DFT results

Task: estimate the r2SCAN+rVV10 result for HfZrS4 (C2/m).
Answer: electric field gradient Vzz at Hf -1.54 ×10²¹ V/m², asymmetry parameter η of the Hf EFG tensor 0.55, modulus of the hafnium nuclear quadrupole coupling e²Qq/h 125 MHz, highest pure quadrupole resonance frequency of hafnium 26.0 MHz, electric field gradient Vzz at Zr -0.52 ×10²¹ V/m² and asymmetry parameter η of the Zr EFG tensor 0.03

Q: What does DFT-r2SCAN give for β-RbCuC2?
A: The electric field gradient Vzz at Rb is 9.47 ×10²¹ V/m², the asymmetry parameter η of the Rb EFG tensor is 0.00, the modulus of the rubidium nuclear quadrupole coupling e²Qq/h is 30.6 MHz, the highest pure quadrupole resonance frequency of rubidium is 15.3 MHz, the electric field gradient Vzz at Cu is -18.7 ×10²¹ V/m² and the asymmetry parameter η of the Cu EFG tensor is 0.00.

Q: What does DFT-r2SCAN give for rhombohedral Zr2GeAs (No. 166)?
A: The electric field gradient Vzz at Zr is 0.00 ×10²¹ V/m², the electric field gradient Vzz at Ge is -0.05 ×10²¹ V/m², the asymmetry parameter η of the Ge EFG tensor is 0.00, the modulus of the germanium nuclear quadrupole coupling e²Qq/h is 0.215 MHz, the highest pure quadrupole resonance frequency of germanium is 0.036 MHz and the electric field gradient Vzz at As is -0.24 ×10²¹ V/m².

Q: What does DFT-r2SCAN give for orthorhombic BaLa2ScO5 (No. 71)?
A: The electric field gradient Vzz at Ba is 10.2 ×10²¹ V/m², the asymmetry parameter η of the Ba EFG tensor is 0.27, the modulus of the barium nuclear quadrupole coupling e²Qq/h is 58.2 MHz, the highest pure quadrupole resonance frequency of barium is 29.5 MHz, the electric field gradient Vzz at La is -12.6 ×10²¹ V/m² and the asymmetry parameter η of the La EFG tensor is 0.62.